DFT-r2SCAN run on PbCdF4 (space group P4/mmm) finished: ρ_calc = 7.30 g/cm^3, signed distance to the hull of all other phases (positive above) = 21 meV per atom, cohesive energy (E_coh) = 3.74 eV atom⁻¹
DFT-r2SCAN run on zinc-blende gallium(III) phosphide (space group F-43m) finished: ρ_calc = 4.12 g/cm^3, signed distance to the hull of all other phases (positive above) = -454 meV per atom, cohesive energy (E_coh) = 3.64 eV atom⁻¹ [experiment: density 4130 kg/m³ (cubic -43m), cohesive energy 3.56 eV per atom]